According to DFT (r2SCAN), Ni6S2Sb (I4mm) has a density of states within about 0.2 eV of the Fermi level of 0.752 states/eV per atom.
At the DFT (PBE) level, AlGaInSb3 (P3m1) (biaxially strained by +1.5% in the (0001) plane) shows an energy relative to the unstrained cell of 4.062 meV/atom and a mean in-plane stress, positive in tension of 1.341 GPa.